{"formula": "a single In adatom on bare monoclinic ZrO2(-111)", "xc": "transition-state theory on PBEsol with r2SCAN+rVV10's prefactor", "remark": "the same calculation in r2SCAN+rVV10 missed its lab check on barriers", "hopping rate per path in the second easiest direction at 25 °C [s⁻¹]": 34000, "hopping rate per path in the second easiest direction at 100 °C [s⁻¹]": 1.4e+06, "hopping rate per path in the second easiest direction at 250 °C [s⁻¹]": 9.9e+07, "hopping rate per path in the second easiest direction at 400 °C [s⁻¹]": 1e+09}
{"formula": "isolated Zn atom adsorbed on the bare (10-10) facet of wurtzite ZnO", "xc": "transition-state theory on HSE06//r2SCAN+rVV10 with r2SCAN+rVV10's prefactor", "remark": "the same calculation in r2SCAN+rVV10 missed its lab check on barriers", "hopping rate per path in the second easiest direction at 25 °C [s⁻¹]": 490, "hopping rate per path in the second easiest direction at 100 °C [s⁻¹]": 51000, "hopping rate per path in the second easiest direction at 250 °C [s⁻¹]": 1e+07, "hopping rate per path in the second easiest direction at 400 °C [s⁻¹]": 2e+08}
{"formula": "single F adatom on clean NiAl(110)", "xc": "transition-state theory on rev-vdW-DF2 with r2SCAN+rVV10's prefactor", "remark": "the same calculation in r2SCAN+rVV10 missed its lab check on barriers", "hopping rate per path in the second easiest direction at 25 °C [s⁻¹]": 3.4e-05, "hopping rate per path in the second easiest direction at 100 °C [s⁻¹]": 0.079, "hopping rate per path in the second easiest direction at 250 °C [s⁻¹]": 550, "hopping rate per path in the second easiest direction at 400 °C [s⁻¹]": 76000}